Relaxed structures from a DFT study of interstitial H near the interface of SiO2 on Si(111)

They can include metastable forms and reference structures, such as a clean host or a free molecule. Learned potentials proposed many of the starting structures, and made any amorphous part.

A periodic cell (H13O170Si364, net moment 1 μB), relaxed in HSE06:
547
Lattice="11.5491 13.3358 0 -11.5491 13.3358 0 -0.2515 0.7446 30.4363" pbc="T T T"
Si -2.005 3.619 0.562
Si -2.006 16.955 0.559
Si -0.106 0.282 0.702
Si 0.027 6.903 0.74
Si 3.756 6.933 0.739
Si -5.947 10.338 0.693
Si -1.964 10.263 0.68
Si 1.848 10.28 0.736
Si 5.598 10.34 0.687
Si -3.941 13.545 0.659
Si 7.608 13.545 0.657
Si -0.104 13.617 0.695
Si 0.026 20.24 0.738
Si 3.755 20.267 0.74
Si -1.966 23.598 0.677
Si 1.849 23.616 0.736
Si 1.956 3.456 0.756
Si -7.77 13.731 0.8
Si 3.779 13.733 0.8
Si 1.955 16.794 0.759
Si -5.874 16.937 0.839
Si 5.675 16.937 0.84
Si -3.932 6.856 0.857
Si -3.933 20.193 0.856
Si -0.089 2.507 1.449
Si -3.96 9.172 1.355
Si 7.586 9.174 1.352
Si 1.852 12.524 1.449
Si -3.899 15.803 1.407
Si -0.089 15.842 1.445
Si 7.65 15.802 1.407
Si 1.897 5.724 1.49
Si -1.938 5.804 1.486
Si -0.059 9.14 1.498
Si -7.797 9.154 1.523
Si 3.752 9.155 1.523
Si -9.698 12.523 1.45
Si -5.875 12.526 1.512
Si -2.005 12.477 1.476
Si 5.674 12.526 1.51
Si 9.542 12.476 1.477
Si -1.938 19.14 1.484
Si 1.896 19.061 1.491
Si -0.06 22.477 1.496
Si -5.887 19.157 1.589
Si 5.662 19.156 1.59
Si -7.728 15.841 1.768
Si 3.821 15.842 1.77
Si -0.08 2.494 3.825
Si -1.965 5.801 3.841
Si -0.075 9.142 3.846
Si -3.934 9.16 3.756
Si 7.613 9.162 3.754
Si -9.703 12.5 3.821
Si -2.003 12.482 3.831
Si 1.846 12.5 3.82
Si 9.545 12.482 3.832
Si -3.904 15.809 3.794
Si -0.08 15.829 3.822
Si 7.645 15.808 3.794
Si -1.965 19.138 3.839
Si -0.075 22.479 3.845
Si 1.87 5.777 3.852
Si -7.777 9.152 3.867
Si 3.772 9.153 3.867
Si -5.86 12.498 3.864
Si 5.689 12.498 3.863
Si 1.87 19.113 3.853
Si -5.867 19.16 3.918
Si 5.683 19.159 3.919
Si -7.76 15.825 4.055
Si 3.79 15.825 4.056
Si -3.909 4.698 4.603
Si -2.016 8.041 4.595
Si 1.85 8.017 4.615
Si -5.837 8.061 4.634
Si 5.711 8.062 4.635
Si -7.788 11.383 4.636
Si -3.928 11.365 4.604
Si -0.074 11.375 4.611
Si 3.76 11.384 4.637
Si 7.62 11.365 4.606
Si -1.993 14.705 4.616
Si 9.555 14.705 4.617
Si -3.909 18.035 4.6
Si -0.06 18.032 4.649
Si -2.017 21.378 4.593
Si 1.849 21.353 4.614
Si -0.074 24.711 4.611
Si -0.06 4.696 4.65
Si 3.777 4.723 4.732
Si -9.725 14.701 4.667
Si -5.806 14.703 4.677
Si 1.823 14.701 4.666
Si 5.743 14.702 4.679
Si 3.777 18.059 4.732
Si -3.912 4.707 6.961
Si -0.067 4.703 6.998
Si -2.008 8.04 6.966
Si 1.851 8.028 6.968
Si -5.839 8.055 6.989
Si 5.709 8.057 6.99
Si -7.783 11.378 6.995
Si -3.921 11.363 6.966
Si -0.08 11.373 6.968
Si 3.766 11.379 6.996
Si 7.626 11.363 6.968
Si -9.72 14.697 7.021
Si -5.824 14.698 7.019
Si -1.998 14.705 6.976
Si 1.83 14.697 7.021
Si 5.725 14.698 7.021
Si 9.549 14.704 6.978
Si -3.913 18.045 6.958
Si -0.066 18.039 6.996
Si -2.009 21.377 6.965
Si 1.851 21.364 6.967
Si -0.08 24.709 6.968
Si 3.777 4.716 7.056
Si 3.778 18.051 7.055
Si -0.095 0.246 7.79
Si -1.998 3.594 7.755
Si 1.847 3.59 7.792
Si -3.925 6.928 7.771
Si -0.075 6.934 7.758
Si 3.781 6.947 7.779
Si -5.848 10.274 7.773
Si -1.997 10.26 7.764
Si 1.836 10.251 7.751
Si 5.7 10.275 7.777
Si -7.772 13.6 7.787
Si -3.907 13.577 7.774
Si -0.094 13.582 7.791
Si 3.777 13.6 7.79
Si 7.64 13.576 7.778
Si -5.825 16.932 7.764
Si -2 16.932 7.75
Si 1.848 16.926 7.792
Si 5.724 16.932 7.766
Si -3.925 20.265 7.77
Si -0.075 20.27 7.756
Si 3.781 20.282 7.777
Si -1.998 23.596 7.765
Si 1.836 23.586 7.75
Si -2 3.6 10.103
Si 1.848 3.594 10.136
Si -3.927 6.932 10.135
Si -0.065 6.934 10.117
Si 3.779 6.935 10.124
Si 1.827 10.243 10.104
Si -5.847 10.271 10.129
Si -1.996 10.264 10.13
Si 5.701 10.273 10.134
Si -3.919 13.577 10.123
Si -0.099 13.58 10.147
Si 7.627 13.576 10.128
Si 11.448 13.581 10.146
Si -5.82 16.931 10.105
Si -2.003 16.939 10.097
Si 1.85 16.929 10.136
Si 5.73 16.931 10.108
Si -3.928 20.27 10.134
Si -0.065 20.271 10.115
Si 3.78 20.269 10.121
Si -1.997 23.601 10.13
Si 1.827 23.578 10.104
Si -7.774 13.6 10.151
Si 3.775 13.6 10.155
Si -0.091 2.482 10.886
Si -1.987 5.827 10.884
Si 1.861 5.818 10.911
Si -0.089 9.141 10.944
Si -7.784 9.158 10.877
Si -3.917 9.163 10.914
Si 3.764 9.16 10.882
Si -9.713 12.458 10.883
Si -5.843 12.485 10.933
Si 1.838 12.458 10.888
Si 5.703 12.486 10.945
Si -7.749 15.849 10.888
Si -3.904 15.801 10.884
Si -0.094 15.821 10.877
Si 3.801 15.85 10.892
Si 7.644 15.8 10.889
Si -5.857 19.142 10.907
Si 5.692 19.142 10.909
Si -1.988 19.165 10.882
Si 1.862 19.154 10.908
Si -3.918 22.5 10.916
Si -0.09 22.477 10.943
Si -2.022 12.475 10.96
Si 9.526 12.476 10.962
Si -0.087 2.484 13.226
Si -1.971 5.831 13.23
Si 3.755 9.158 13.221
Si -9.723 12.442 13.226
Si 1.827 12.443 13.234
Si -3.892 15.796 13.23
Si -0.095 15.826 13.215
Si 7.655 15.795 13.236
Si -7.735 15.875 13.232
Si 3.814 15.877 13.239
Si -1.973 19.171 13.228
Si 3.757 22.489 13.215
Si 1.872 5.816 13.271
Si -0.104 9.131 13.321
Si -3.914 9.166 13.274
Si -5.849 12.487 13.297
Si -2.05 12.484 13.332
Si 5.696 12.489 13.313
Si 9.499 12.485 13.334
Si -5.866 19.129 13.264
Si 5.684 19.131 13.267
Si 1.872 19.153 13.267
Si -3.916 22.504 13.276
Si -0.105 22.468 13.32
Si -9.666 14.706 13.833
Si 1.874 14.712 13.815
Si -5.858 8.044 13.94
Si 5.689 8.042 13.937
Si -3.889 18.031 13.927
Si 7.661 18.03 13.931
Si -0.057 4.701 14.019
Si -7.786 11.357 14.021
Si 3.761 11.362 14.047
Si -5.835 14.738 14.022
Si 5.71 14.739 14.038
Si -0.059 18.041 14.012
Si 1.862 21.371 14.047
Si -2.04 8.012 14.129
Si 1.863 8.035 14.051
Si -0.123 11.37 14.066
Si -1.98 14.721 14.108
Si 9.569 14.722 14.112
Si -2.042 21.35 14.131
Si -0.122 24.707 14.066
Si -3.964 11.354 14.18
Si 7.585 11.355 14.185
Si -7.783 18.062 14.175
Si 3.765 18.066 14.177
Si -9.627 14.681 16.114
Si 1.906 14.695 16.096
Si 5.683 8.039 16.25
Si -3.864 17.996 16.239
Si 7.685 17.994 16.243
Si -5.862 8.041 16.255
Si -0.026 4.71 16.365
Si 1.874 8.036 16.404
Si -7.819 11.343 16.366
Si -0.183 11.362 16.421
Si 3.726 11.35 16.405
Si -5.837 14.746 16.365
Si 5.704 14.752 16.392
Si -0.029 18.052 16.357
Si 1.872 21.373 16.399
Si -0.182 24.7 16.423
Si -2.078 7.946 16.524
Si -1.948 14.743 16.497
Si 9.597 14.742 16.502
Si -2.081 21.286 16.527
Si -4.011 11.332 16.597
Si 7.538 11.333 16.602
Si -7.783 18.066 16.616
Si 3.764 18.075 16.619
Si -7.756 13.584 17.02
Si 3.766 13.606 16.973
Si 1.812 3.449 17.143
Si -4.104 6.791 17.149
Si 1.753 10.272 17.105
Si -11.483 13.624 17.058
Si 0.066 13.623 17.052
Si 1.808 16.795 17.135
Si -5.754 16.979 17.149
Si -4.107 20.127 17.149
Si 1.759 23.61 17.09
Si -1.938 3.677 17.23
Si -0.044 6.924 17.166
Si -3.938 13.641 17.165
Si 7.605 13.641 17.176
Si -1.938 17.015 17.222
Si 5.792 16.987 17.156
Si -0.046 20.263 17.165
Si 3.849 7.045 17.297
Si 5.558 10.148 17.27
Si -5.997 10.154 17.266
Si -2.069 10.167 17.3
Si 3.848 20.392 17.299
Si -2.067 23.507 17.305
H -7.812 13.619 18.499
O -10.996 13.796 18.634
O 0.561 13.791 18.625
O 1.528 2.994 18.721
O -4.641 6.475 18.701
O 1.624 10.299 18.734
O 1.513 16.338 18.709
O -4.644 19.805 18.699
O 1.644 23.637 18.721
O -4.105 13.856 18.791
O 7.441 13.859 18.8
O -5.418 17.219 18.755
O 6.129 17.227 18.76
O -1.823 3.907 18.867
O 4.139 7.42 18.901
O -6.304 9.849 18.879
O 5.276 9.805 18.878
O -2.019 9.963 18.946
O -1.822 17.245 18.859
O 4.137 20.783 18.9
O -2.014 23.312 18.953
Si 0.174 6.809 19.495
Si -10.342 14.968 19.54
Si 1.231 14.963 19.52
Si 0.174 20.151 19.494
Si -4.99 18.512 19.642
Si 6.559 18.519 19.646
Si -7.007 8.728 19.847
Si 4.553 8.699 19.846
H 1.216 5.823 19.861
H 1.221 19.173 19.863
O -1.284 6.261 20.041
H 4.398 12.541 19.959
O -1.281 19.596 20.041
O 0.617 8.265 20.11
O -3.553 11.691 20.125
O 7.971 11.686 20.127
O 0.609 21.613 20.102
Si 1.617 22.891 20.144
Si -2.027 4.817 20.203
Si 1.624 9.543 20.152
H 4.784 11.954 20.202
Si -3.499 13.298 20.162
Si 8.037 13.293 20.171
O 2.61 14.451 20.198
Si -2.026 18.151 20.197
O -1.986 13.809 20.337
O 9.554 13.789 20.348
O -8.996 14.437 20.257
O -3.618 4.915 20.45
Si -2.644 10.383 20.374
O -3.617 18.248 20.446
Si -2.65 23.726 20.38
O 3.156 9.18 20.5
O 3.145 22.528 20.513
O 0.142 1.899 20.718
O 0.189 15.209 20.724
O -6.232 18.709 20.674
O 5.317 18.719 20.675
O -3.565 9.244 21.042
O -3.56 22.574 21.043
O -6.014 8.493 21.127
O 5.54 8.474 21.133
O 1.136 10.615 21.245
O 1.118 23.972 21.222
O -1.477 10.686 21.424
O -4.33 13.842 21.398
O 7.219 13.848 21.41
Si -0.875 14.216 21.427
Si 10.655 14.224 21.436
O -1.493 24.051 21.435
O -1.426 4.144 21.52
O -6.776 14.728 21.546
O -1.423 17.466 21.508
O 4.785 14.767 21.562
Si -8.372 14.802 21.693
Si 3.185 14.817 21.661
O -0.144 12.871 21.924
O -0.141 26.228 21.938
Si 6.722 9.143 22.045
Si -4.832 9.152 22.044
Si -0.108 11.263 22.021
Si -0.113 24.617 22.02
O -8.827 16.296 22.132
O 2.708 16.305 22.095
Si -6.353 18.84 22.283
Si 5.201 18.843 22.285
Si -5.508 14.218 22.391
Si 6.04 14.224 22.402
O 1.401 6.819 22.591
O -5.236 10.61 22.614
O 6.315 10.603 22.609
O -1.489 15.098 22.644
O 1.409 20.165 22.591
O -4.898 6.079 22.682
O 10.039 15.107 22.652
O -4.903 19.414 22.68
O 3.95 6.437 22.768
O -8.896 13.777 22.84
O 2.642 13.783 22.793
O 3.959 19.779 22.772
Si -1.113 3.339 22.868
Si -1.11 16.669 22.861
H 0.616 7.221 22.961
H 0.627 20.571 22.964
O -6.426 17.434 23.075
O 5.13 17.432 23.07
O 0.428 3.447 23.236
O 0.428 16.797 23.233
O -5.95 12.968 23.279
O 5.588 12.962 23.268
O -4.427 8.39 23.435
O -4.953 15.336 23.398
O 6.597 15.327 23.424
O -4.42 21.722 23.437
Si 1.99 3.389 23.517
Si 1.993 16.727 23.493
Si 2.56 6.338 23.616
O 0.004 10.827 23.557
Si 2.566 19.676 23.614
O 0.016 24.165 23.551
Si -5.501 11.561 23.885
Si 6.046 11.558 23.878
Si -4.508 6.884 24.009
Si -4.507 20.214 24.008
O -1.858 3.999 24.124
O 2.454 4.804 24.072
O -1.866 17.322 24.113
O 2.464 18.137 24.056
Si -5.559 16.608 24.155
Si 5.992 16.612 24.159
Si -9.277 14.039 24.399
Si 2.274 14.034 24.36
O -3.111 6.319 24.631
O 0.76 13.588 24.646
O -9.209 15.628 24.649
O 2.352 15.622 24.613
O -3.111 19.646 24.627
O -10.792 13.589 24.671
O 4.823 11.044 24.791
O -6.726 11.055 24.799
O -4.328 17.391 24.813
O 7.224 17.398 24.813
O 2.302 10.865 24.946
O -4.213 11.749 24.864
O 7.33 11.754 24.859
H -1.68 13.099 24.887
H 9.864 13.098 24.892
O 2.369 7.141 25.018
Si 0.722 10.575 24.968
O 2.372 20.468 25.022
Si 0.725 23.912 24.966
O 2.304 24.212 24.955
Si -2.899 4.754 25.067
Si -2.9 18.081 25.062
O -5.732 19.96 25.057
O 5.818 19.961 25.059
O 0.58 9.016 25.308
O -8.237 13.247 25.346
O 3.313 13.239 25.303
O 0.59 22.35 25.299
O -6.53 16.196 25.375
O 5.015 16.214 25.38
Si -7.999 11.665 25.582
Si 3.549 11.661 25.565
Si -0.42 13.065 25.624
Si -0.429 26.394 25.636
O 0.023 11.553 26.046
O 0.013 24.878 26.045
Si 1.467 7.929 26.102
Si 1.472 21.264 26.101
Si -4.011 11.973 26.457
Si 7.534 11.978 26.453
O -2.447 4.643 26.616
O -2.444 17.972 26.61
Si -5.808 19.611 26.641
Si 5.745 19.615 26.643
O 7.512 13.541 26.847
O -2.61 11.298 26.91
O 8.934 11.3 26.906
O -4.037 13.537 26.85
O -0.554 13.976 26.938
Si -6.457 16.596 26.938
Si 5.096 16.606 26.943
O 0.341 7.127 26.97
O 10.982 13.962 26.955
O -5.753 18.052 27.039
O 5.809 18.057 27.048
O 0.341 20.466 26.968
O -4.503 7.044 27.171
O 2.464 8.581 27.198
O -7.782 11.453 27.174
O 3.764 11.465 27.16
O -4.503 20.365 27.171
O 2.469 21.916 27.197
O 4.372 6.813 27.269
O -5.185 11.249 27.265
O 6.36 11.256 27.263
O 4.373 20.146 27.271
O -7.907 16.66 27.616
O 3.647 16.674 27.624
O -5.621 15.473 27.726
O 5.926 15.475 27.726
O -0.609 3.146 27.806
O -0.917 9.372 27.8
O -3.052 15.738 27.804
O 8.493 15.742 27.806
O -0.606 16.486 27.811
O -0.922 22.709 27.796
Si -2.121 3.703 27.895
O -9.972 15.114 27.938
O 1.584 15.124 27.935
Si -2.12 17.037 27.893
Si 3.76 8.086 28.027
O -6.668 9.235 28.039
O 4.876 9.243 28.028
Si -6.534 10.838 28.006
Si 5.008 10.846 27.998
Si -4.242 14.688 27.964
Si 7.306 14.69 27.963
Si -0.012 14.997 28.046
Si 3.762 21.418 28.03
Si -0.019 1.657 28.051
O -2.077 7.053 28.106
Si -0.64 7.787 28.084
Si -2.233 10.274 28.1
O -2.077 20.387 28.105
Si -0.641 21.125 28.082
Si -2.239 23.609 28.094
Si -3.571 7.633 28.31
O -3.472 9.241 28.271
Si -3.572 20.965 28.306
O -3.477 22.574 28.258
Si -8.853 15.975 28.717
Si 2.7 15.983 28.718
O -2.32 4.419 29.338
O -2.325 17.755 29.335
O -0.448 1.08 29.496
O 0.011 7.619 29.544
O 3.392 7.683 29.534
O -2.066 11.101 29.472
O -6.477 11.357 29.524
O 5.062 11.36 29.519
O -4.234 14.081 29.457
O 7.315 14.081 29.456
O -0.441 14.41 29.488
O 0.01 20.959 29.543
O 3.388 21.014 29.535
O -2.074 24.433 29.469
O 1.993 3.815 29.601
O -8.034 14.916 29.639
O 3.517 14.921 29.64
O 1.993 17.156 29.604
O -4.263 7.224 29.692
H 1.61 10.986 29.681
O -4.263 20.563 29.691
H 1.611 24.324 29.681
H -6.287 17.696 29.796
H 5.262 17.697 29.797
